NiIr11PtCdSn12Bi2 [R3m] by r2SCAN meta-GGA → E_f -0.23 eV per atom